Computed values

| Compound | Space group | System | Functional | Remark | Result |
|---|---|---|---|---|---|
| hexagonal WNiP2 | P63/mmc | r2SCAN structure | r²SCAN + Boltzmann transport with a constant mean free path | this method missed its lab check; the bands' parts of the mean Hall coefficient nearly cancel, so unequal scattering could change even its sign | apparent charge-carrier density from the modulus of the mean Hall constant at 295 K 2.09 ×10²² cm⁻³; ratio of Hall mobility to mean free path (in nm) at 295 K 1.41 cm²/(V s) |
| clean (001) face of HfO2 in the monoclinic phase | - | S atom (in SH; bonded to H, and to Hf of the surface; accepting an H bond from O) of reacted H2S (split into SH (on Hf) and H (on O)), coverage 0.95 per nm² | PBEsol ΔSCF on r²SCAN+rVV10 geometries | not checked against measurements; the surface is metastable, as it has a lower form; other products may be lower | EB(S 2p3/2) − EB(S 2p3/2 of S bonded to 2 H in gas-phase H2S) -2.44 eV |
| second intermediate for Si-N bond breaking in wet etching of silicon nitride by aqueous OH⁻ (cluster model Si(NH2)3-NH2) | - | 3 further explicit waters, etchant at 1 mol/L, associative path; at this point: adduct | ωB97M-V/SMD//B3LYP-D4 | - | Wiberg bond index (WBI) for the Si-N bond to the departing group 0.29; IAO partial charge of the central Si 1.73 e; partial charge on the leaving nitrogen from intrinsic atomic orbital analysis -0.78 e; Si–O Wiberg index for the newly created bond 0.66 |
| H_i defect in amorphous Ga-Zn oxide, cation ratio Ga:Zn = 2:1 | - | 168-atom sample no. 7, Fermi level at the conduction band minimum, against ½H2 | HSE06 (relaxed in HSE06) | a learned potential made the glass; not checked against measurements | formation energy at the most stable site in charge state +1 -0.29 eV; minimum formation energy across sites in the -1 charge state, excluding non-hydride configurations at -1 0.16 eV |
| β-trisilicon tetranitride | - | defect pair of a Ti-for-Si substitution and a B-for-Si substitution, charge -1, Cs symmetry, local vibrational mode: the 2nd highest of 3, in a phonon gap | r2SCAN meta-GGA | its lab check passed, but had no case like this | ¹¹B→¹⁰B isotope shift of the harmonic frequency for the defect's B atom 8.4 cm⁻¹ |
| anatase titanium(IV) oxide | - | F at an interstitial site | r²SCAN with HSE06 band edges | a lower state may be missing; a charge may not be stable; the carriers may be the host's own; the host's gap is unsure; the carriers probably lie mostly on the host's atoms; the guest may have taken a host atom's site | transition level ε(+3/+2) measured from the VBM 0.24 eV; transition level ε(+3/+2) measured down from the CBM 3.39 eV |
| vacant O site in amorphous In–Zn oxide (In:Zn = 2:1) | - | mean over 7 sites with 3 In + 1 Zn around the O site, Fermi level at the conduction band minimum, against ½O2 | HSE06 hybrid DFT | a learned potential made the glass; not checked against measurements; some of its traps are shallow in r2SCAN, and may ionise in a larger cell | formation energy at charge 0 3.32 eV |
| gas-phase dissociative ionization e⁻ + SbCl2(OEt) → SbCl2⁺ + OEt + 2 e⁻ | - | - | PBE0-D3(BJ)//ωB97X-D3(BJ) | not checked against measurements; a structure keeps a stray imaginary mode | thermochemical reaction threshold ΔE(0 K) 11.25 eV |